We ran PBEsol ΔSCF on r²SCAN+rVV10 geometries on an O atom (in H5HfO3Si; bonded to H and Hf; accepting an H bond from O; one of 2 alike) of the adsorbed product of the step Hf-O-H* + SiH3(NiPr2) → Hf-O-SiH3* + HNiPr2 (earlier: HfCl4 binds at O-H and loses Cl as HCl, then H2O replaces the grafted group's Cl with OH, releasing HCl (three times)) on α-cristobalite SiO2(101) with 4.9 single silanols per nm² (coverage 0.61 per nm²) (remark: not checked against measurements; the product may have lower forms) and found that its ΔBE(O 1s) vs. gas-phase H2O (reference O bonded to 2 H) is -2.19 eV. When an O atom (neighbours Zn at 1.83 Å (which has 3 O), Zn at 1.94 Å (4 O), In at 2.03 Å (5 O)) in reduced-density amorphous InGaZnO4 (ρ = 4.75 g cm⁻³) (defect-free, melt-quenched sample 2) is calculated with r²SCAN ΔSCF (remark: not checked against measurements; a learned potential made the glass), the XPS chemical shift ΔEb of the O 1s level relative to its mean in the defect-free film is -0.63 eV. We ran r²SCAN ΔSCF on an O atom (neighbours Ga at 1.86 Å (which has 4 O), Ga at 1.89 Å (5 O), Ga at 1.94 Å (5 O)) in a-Ga2O3 (defect-free, melt-quenched sample 1) (remark: not checked against measurements; a learned potential made the glass) and found that its XPS chemical shift ΔEb of the O 1s level relative to its mean in the defect-free film is 0.37 eV. We ran r²SCAN ΔSCF on an O atom (neighbours Ga at 1.85 Å (which has 4 O), Zn at 1.94 Å (4 O), Zn at 2.08 Å (4 O), Zn at 2.24 Å (4 O); 2.65 Å from the defect) at interstitial H (charge -1; as H on metal; nearest metals Zn at 1.6 Å, Zn at 1.7 Å, Zn at 2.9 Å, Ga at 3.0 Å and Zn at 3.2 Å) in amorphous Ga-Zn oxide (Ga:Zn = 1:2) (remark: not checked against measurements; a learned potential made the glass; usually not the lowest form at this charge; without the cell's charged background, about 0.2 eV higher per unit of positive charge) and found that its XPS chemical shift ΔEb of the O 1s level relative to its mean in the defect-free film is -0.04 eV. We ran r²SCAN ΔSCF on an O atom (neighbours Ga at 1.86 Å (which has 4 O), Ga at 1.88 Å (4 O), Zn at 1.99 Å (3 O); 2.93 Å from the defect) at an O vacancy holding one H (charge +1; as H on metal; the missing O was bonded to 1 In and 2 Ga; nearest metals Zn at 2.0 Å, In at 2.3 Å, Ga at 2.7 Å, Ga at 3.1 Å and Ga at 3.4 Å) in amorphous indium gallium zinc oxide with an atomic ratio of In:Ga:Zn = 1:4:1 (remark: not checked against measurements; a learned potential made the glass; includes a lasting rearrangement of the glass; without the cell's charged background, about 0.2 eV higher per unit of positive charge) and found that its XPS chemical shift ΔEb of the O 1s level relative to its mean in the defect-free film is 0.35 eV. When an O atom (bonded to 4 Hf at 2.02 to 2.50 Å; 4.2 Å into the amorphous HfO2 from the interface) in a stack of model 2 of the amorphous HfO2/amorphous SiO2 heterostructure is calculated with r²SCAN ΔSCF on HSE06 geometries (remark: atoms' shifts narrowly missed their lab check; one small model of the interface), the O 1s binding energy shift relative to the average inside the amorphous HfO2 is 0.39 eV. When an O atom (neighbours Ga at 1.85 Å (which has 5 O), In at 2.13 Å (5 O), In at 2.20 Å (5 O), In at 2.21 Å (6 O); 2.43 Å from the defect) at interstitial H (charge -1; as H on metal; nearest metals In at 2.0 Å, In at 2.0 Å, In at 2.5 Å, In at 3.0 Å and Zn at 3.1 Å) in amorphous In-Ga-Zn oxide (In:Ga:Zn = 10:1:1) is calculated with HSE06 ΔSCF on r²SCAN geometries (remark: not checked against measurements; a learned potential made the glass; usually not the lowest form at this charge; without the cell's charged background, about 0.2 eV higher per unit of positive charge), the XPS chemical shift ΔEb of the O 1s level relative to its mean in the defect-free film is -0.05 eV. When an O atom (bonded to 2 Si at 1.62 to 1.71 Å with an angle of 96°; 2.6 Å from the defect's centre; 3.8 Å into the amorphous SiO2 from the electrode's outer plane) at interstitial O (2.0 Å into the amorphous SiO2 from the electrode's outer plane) in a stack of amorphous SiO2 between TiN(001) electrodes with 1.7 more O per nm² is calculated with r²SCAN ΔSCF (remark: atoms' shifts narrowly missed their lab check; one small model of the interface), the O 1s binding energy shift with respect to the same atom without the defect is -1.34 eV. We ran r²SCAN ΔSCF on HSE06 geometries on an O atom (bonded to 4 Al at 1.86 to 2.05 Å; 5.2 Å from the defect's centre; 5.2 Å into the amorphous Al2O3 from the interface) at an O vacancy (charge +2; 5.8 Å into the amorphous Al2O3 from the interface) in a stack of Al2O3 on cation-terminated In0.5Ga0.5As(001) (remark: atoms' shifts narrowly missed their lab check; one small model of the interface; the alloy is an ordered stand-in; atoms move off their sites) and found that its O 1s binding energy shift with respect to the same atom without the defect is 1.76 eV. When an O atom (bonded to 2 Si at 1.63 Å with an angle of 154°; 4.5 Å into the amorphous Si4O5N2 from the interface) in a stack of Si4O5N2 on Si(001) is calculated with r²SCAN ΔSCF on HSE06 geometries (remark: atoms' shifts narrowly missed their lab check; one small model of the interface), the O 1s binding energy shift relative to the average inside the amorphous Si4O5N2 is 0.13 eV. We ran r²SCAN ΔSCF on an O atom (neighbours Ga at 1.81 Å (which has 4 O), Zn at 1.92 Å (4 O), In at 2.23 Å (5 O); 3.45 Å from the defect) at an O vacancy (charge 0; the missing O was bonded to 2 In and 2 Zn; nearest metals In at 1.7 Å, In at 2.2 Å, Zn at 2.2 Å, Zn at 2.6 Å and In at 3.4 Å) in amorphous indium gallium zinc oxide with an atomic ratio of In:Ga:Zn = 4:2:3 (remark: not checked against measurements; a learned potential made the glass) and found that its XPS chemical shift ΔEb of the O 1s level relative to its mean in the defect-free film is -0.27 eV. We ran HSE06 ΔSCF on r²SCAN geometries on an O atom (neighbours Zn at 1.94 Å (which has 4 O), Zn at 2.07 Å (4 O), Zn at 2.10 Å (4 O), In at 2.18 Å (4 O); 1.91 Å from the defect) at an O vacancy holding one H (charge -1; as H on metal; the missing O was bonded to 4 Zn; nearest metals Zn at 1.9 Å, Zn at 2.1 Å, Zn at 2.1 Å, Zn at 2.8 Å and Zn at 3.0 Å) in amorphous indium gallium zinc oxide with an atomic ratio of In:Ga:Zn = 1:1:4 (remark: not checked against measurements; a learned potential made the glass; it may ionize in a larger cell; metals trap two of the electrons, and in HSE06 such forms are almost never as stable as charge +1; without the cell's charged background, about 0.2 eV higher per unit of positive charge) and found that its XPS chemical shift ΔEb of the O 1s level relative to its mean in the defect-free film is -0.95 eV. We ran HSE06 ΔSCF on an O atom (bonded to 3 Al at 1.74 to 1.79 Å; 2.3 Å from the defect's centre; 5.2 Å into the amorphous Al2O3 from the interface) at an O vacancy (charge 0; 4.2 Å into the amorphous Al2O3 from the interface) in a stack of non-crystalline Al2O3 layer over a non-crystalline In3GaZn2O8 underlayer (remark: atoms' shifts narrowly missed their lab check; one small model of the interface; includes this model's interface dipole) and found that its O 1s core-level shift with respect to the mean binding energy in the interior of a-In3GaZn2O8 without the defect is 0.95 eV. When a substitutional B impurity at the Mg site (B_Mg) in rocksalt magnesium monoxide (charge -1, atom: O with 1 B at 1.36 Å and 5 Mg at 2.20 to 2.23 Å, 1.4 Å from the defect) is calculated with HSE06 ΔSCF on r²SCAN geometries (remark: such values missed their lab check), the O 1s core-level binding energy shift from the defect-free crystal is 1.90 eV. We ran HSE06 ΔSCF on r²SCAN geometries on an O atom (of a hydroxyl; neighbours Zn at 1.97 Å (which has 5 O), Zn at 2.03 Å (5 O), Zn at 2.10 Å (5 O); H at 0.969 Å; 0.97 Å from the defect) at interstitial H (charge +1; as a hydroxyl; nearest metals Zn at 2.4 Å, Zn at 2.5 Å, Zn at 2.6 Å, Zn at 2.6 Å and Zn at 2.7 Å) in amorphous In-Zn oxide (In:Zn = 1:5) (remark: a learned potential made the glass; includes a lasting rearrangement of the glass; without the cell's charged background, about 0.2 eV higher per unit of positive charge) and found that its XPS chemical shift ΔEb of the O 1s level relative to its mean in the defect-free film is 1.29 eV. When an O atom (bonded to H and C, and to Al of the surface; donating an H bond to O) of intact adsorbed hexafluoroacetylacetone (enol) on clean NiAl(110) slab (adsorbed at an areal density of 1.08/nm²) is calculated with r²SCAN ΔSCF on r²SCAN+rVV10 geometries (remark: not checked against measurements), the core-level O 1s binding-energy shift (relative to O bonded to H and C in gaseous Hhfac, after adding the adsorbate-free surface's work function) is -2.43 eV, the initial-state part of the O 1s shift (relative to O bonded to H and C in gaseous Hhfac, after adding the adsorbate-free surface's work function) is 0.10 eV and the final-state (screening) part of the O 1s shift (relative to O bonded to H and C in gaseous Hhfac, after adding the adsorbate-free surface's work function) is -2.53 eV. We ran PBEsol ΔSCF on r²SCAN+rVV10 geometries on an O atom (bonded to C, and to Si of the surface) of intact adsorbed MeCHO on Si3N4 (amorphous, 4.3 NH2 + 4.3 NH per nm²) (adsorbed at an areal density of 0.86/nm²) (remark: not checked against measurements; one small patch, and a learned potential made the glass; the surface is metastable, as it has a lower form; at best metastable, as a reacted form is lower) and found that its core-level O 1s binding-energy shift (relative to O bonded to C in gaseous MeCHO) is -3.42 eV. When an O atom (of a hydroxyl; neighbours Ga at 1.90 Å (which has 4 O), Zn at 1.99 Å (4 O); H at 0.966 Å; 0.97 Å from the defect) at interstitial H (charge +1; as a hydroxyl; nearest metals Ga at 2.4 Å, Zn at 2.5 Å, Zn at 2.6 Å, Zn at 3.1 Å and Ga at 3.2 Å) in amorphous indium gallium zinc oxide with an atomic ratio of In:Ga:Zn = 5:1:3 is calculated with LAK ΔSCF on r²SCAN geometries (remark: a learned potential made the glass; includes a lasting rearrangement of the glass; without the cell's charged background, about 0.2 eV higher per unit of positive charge), the XPS chemical shift ΔEb of the O 1s level relative to its mean in the defect-free film is 2.10 eV. We ran PBEsol ΔSCF on r²SCAN+rVV10 geometries on a surface O atom (bonded to 2 La, and to Hf of the adsorbate; 0.9 Å above the adsorbate-free surface's top heavy atom) beside the adsorbed product of the step HfCl4 → HfCl3* + Cl* on unfunctionalized (0001) face of hexagonal La2O3 (adsorbed at an areal density of 0.83/nm²) (remark: its lab check passed, but had no case like this; the substrate's O line converged slowly; the product may have lower forms; a little less sure, as it converged slowly) and found that its EB(O 1s) − EB(substrate O 1s) is 1.05 eV. When an O atom (in O3Ru; bonded to Ru, and to Si of the surface; accepting an H bond from O) of reacted RuO4 (split into O2Ru (on Si) and 2 × O (on Si)) on Si(100)-(2×1), with one OH and one H on each dimer, and every OH on the same side of the row (coverage 0.85 per nm²) is calculated with r²SCAN ΔSCF on r²SCAN+rVV10 geometries (remark: not checked against measurements; other products may be lower; less sure, as electrons probably drifted into a level that the hole pulls down), the ΔEB(O 1s) relative to Ru-bonded O in RuO4 gas is -4.92 eV and the final-state relaxation contribution to the O 1s chemical shift from oxygen bonded to ruthenium in the free RuO4 molecule is -1.73 eV. We ran r²SCAN ΔSCF on r²SCAN+rVV10 geometries on an O atom (bonded to C; O-C 1.14 Å; one of 2 alike) of intact adsorbed Co(CO)3(NO) on clean NiSi(010) (Pnma setting, b the shortest axis) (adsorbed at an areal density of 0.89/nm²) (remark: not checked against measurements; the thin slab distorts; the surface is metastable, as it has a lower form; partly dissociated, with a bond stretched by over 18%; a bond of the surface opens) and found that its ΔEB(O 1s) relative to C-bonded O in Co(CO)3(NO) gas with the surface's pre-adsorption work function added is -2.64 eV, its initial-state contribution to the O 1s core-level shift relative to O bonded to C in gas-phase Co(CO)3(NO), with the work function of the adsorbate-free surface added is -0.25 eV and its final-state component ΔE_final of the O 1s shift from O bonded to C in Co(CO)3(NO) gas, after addition of the work function of the surface without adsorbate is -2.39 eV. We ran r²SCAN ΔSCF on r²SCAN+rVV10 geometries on an O atom (in ClMoO2; bonded to Mo; accepting an H bond from S; one of 2 alike) of the adsorbed product of the step S-H* + MoO2Cl2 → S-MoO2Cl* + HCl on zinc-blende ZnS(110), with one H2S for each top Zn, a third of them split into SH and H (coverage 0.82 per nm²) (remark: not checked against measurements; the surface is metastable, as it has a lower form; the product may have lower forms; less sure, as electrons probably drifted into a level that the hole pulls down) and found that its ΔEB(O 1s) relative to Mo-bonded O in MoO2Cl2 gas is -2.83 eV and its final-state relaxation contribution to the O 1s chemical shift from oxygen bonded to molybdenum in the free MoO2Cl2 molecule is -1.72 eV. We ran LAK ΔSCF on r²SCAN geometries on an O atom (bonded to 3 Al at 1.95 to 2.02 Å and 2 Mo at 2.41 to 2.50 Å; 2.7 Å from the defect's centre; 2.2 Å into the amorphous Al2O3 from the electrode's outer plane) at an O vacancy (1.2 Å outside the electrode's outer plane) in a stack of sandwich of non-crystalline Al2O3 between molybdenum (110) slabs enriched in oxygen by 6.2 atoms per nm² (remark: atoms' shifts narrowly missed their lab check; one small model of the interface; the stack has a lower, rebuilt form) and found that its O 1s binding energy shift with respect to the same atom without the defect is -0.05 eV. We ran LAK ΔSCF on r²SCAN geometries on an O atom (neighbours Ga at 1.88 Å (which has 4 O), Ga at 2.02 Å (5 O), In at 2.17 Å (6 O)) in amorphous indium gallium zinc oxide with an atomic ratio of In:Ga:Zn = 1:3:2 (defect-free, melt-quenched sample 3) (remark: not checked against measurements; a learned potential made the glass) and found that its XPS chemical shift ΔEb of the O 1s level relative to its mean in the defect-free film is -0.28 eV. When an O atom (bonded to C, and to Mo of the surface) of intact adsorbed CO2 on Mo(110) surface with a 1/2 ML (2×1) oxygen overlayer in threefold sites (adsorbed at an areal density of 0.89/nm²) is calculated with RPBE ΔSCF on r²SCAN+rVV10 geometries (remark: not checked against measurements), the ΔEB(O 1s) relative to C-bonded O in CO2 gas with the surface's pre-adsorption work function added is -5.81 eV. When an O atom (bonded to 1 H at 0.97 Å and 1 Hf at 1.93 Å with an angle of 124°; 1.4 Å into the amorphous HfO2 from the interface) in a stack of HfO2 (amorphous) on WS2 (monolayer) is calculated with HSE06 ΔSCF on HSE06+D3(BJ) geometries (remark: atoms' shifts narrowly missed their lab check; one small model of the interface), the O 1s binding energy shift relative to the average inside the amorphous HfO2 is 0.09 eV. When an O atom (of a hydroxyl; neighbours Ga at 1.86 Å (which has 5 O), In at 2.14 Å (6 O), In at 2.61 Å (4 O); H at 1.006 Å; 1.01 Å from the defect) at interstitial H (charge -1; as a hydroxyl; nearest metals Ga at 2.3 Å, In at 2.4 Å, Ga at 2.6 Å, Zn at 2.6 Å and In at 2.6 Å) in amorphous indium gallium zinc oxide with an atomic ratio of In:Ga:Zn = 1:2:1 is calculated with HSE06 ΔSCF on r²SCAN geometries (remark: a learned potential made the glass; metals trap two of the electrons, and in HSE06 such forms are almost never as stable as charge +1; includes a lasting rearrangement of the glass; without the cell's charged background, about 0.2 eV higher per unit of positive charge), the XPS chemical shift ΔEb of the O 1s level relative to its mean in the defect-free film is 0.97 eV. When a substitutional Sb impurity at the Zr site (Sb_Zr) in monoclinic zirconium(IV) oxide (charge +1, atom: O with 1 Sb at 2.03 Å and 3 Zr at 2.26 to 2.45 Å, 2.0 Å from the defect) is calculated with PBEsol ΔSCF on r²SCAN geometries (remark: such values missed their lab check), the ΔEB(O 1s) relative to the same site in the perfect lattice is 0.57 eV and the O 1s core-level shift with respect to the site-averaged pristine bulk value is 0.79 eV. When an O atom (bonded to 2 Zr at 2.02 to 2.12 Å and 1 Hf at 2.12 Å; 2.1 Å into the orthorhombic Hf0.5Zr0.5O2 from the interface) in a stack of orthorhombic Hf0.5Zr0.5O2(100) on amorphous Al2O3 is calculated with PBEsol ΔSCF on HSE06 geometries (remark: atoms' shifts narrowly missed their lab check; one small model of the interface; the alloy is an ordered stand-in), the O 1s XPS chemical shift referenced to the mean line in the interior of the orthorhombic Hf0.5Zr0.5O2 is -0.31 eV, the initial-state part of the O 1s shift (relative to the mean line inside the orthorhombic Hf0.5Zr0.5O2) is -0.39 eV and the final-state (screening) part of the O 1s shift (relative to the mean line inside the orthorhombic Hf0.5Zr0.5O2) is 0.08 eV. When an O atom (bonded to 1 Ga at 1.80 Å and 2 Zn at 1.98 to 2.00 Å; 3.3 Å from the defect's centre; 1.2 Å into the amorphous InGaZnO4 from the interface) at an O vacancy with added N (charge +3; spin moment 2 μB; 2.7 Å into the amorphous InGaZnO4 from the interface) in a stack of amorphous Al2O3 on amorphous InGaZnO4 is calculated with r²SCAN ΔSCF on HSE06 geometries (remark: atoms' shifts narrowly missed their lab check; one small model of the interface; the mean of any spin-split line; includes a wider rearrangement of the stack; atoms move off their sites), the O 1s binding energy shift with respect to the same atom without the defect is 1.45 eV. When an O atom (neighbours In at 2.12 Å (which has 6 O), In at 2.13 Å (6 O), In at 2.15 Å (6 O), In at 2.57 Å (5 O)) in a-InZnO (In:Zn = 1:1) (defect-free, melt-quenched sample 2) is calculated with LAK ΔSCF on r²SCAN geometries (remark: not checked against measurements; a learned potential made the glass), the XPS chemical shift ΔEb of the O 1s level relative to its mean in the defect-free film is -0.39 eV. When Te on O's site in monoclinic HfO2 [P21/c] (charge 0, on the O site with 3 Hf at 2.04 to 2.14 Å, atom: O with 4 Hf at 2.03 to 2.27 Å, 4.4 Å from the defect) is calculated with r²SCAN ΔSCF (remark: such values missed their lab check), the ΔEB(O 1s) relative to the same site in the perfect lattice is 0.40 eV, the O 1s core-level shift with respect to the site-averaged pristine bulk value is 0.64 eV, the initial-state component of the oxygen 1s XPS chemical shift, referenced to the same crystallographic site in the defect-free host is 0.37 eV and the final-state relaxation contribution to the O 1s BE shift from the perfect-lattice value at the same site is 0.03 eV.